DFT results

Y2AgAl (P4/mmm) was studied in r²SCAN, where its average Bader volume of Y equals 17.5 Å3, its average Bader volume of Ag equals 29.9 Å3 and its average Bader volume of Al equals 31.2 Å3.